Calculated properties

diffusion of the N vacancy along the Σ5 (310)[001] symmetric tilt grain boundary in rock-salt TiN; PBEsol (remark: not checked against measurements); E_seg relative to the same defect in bulk TiN (negative = bound): -0.37 eV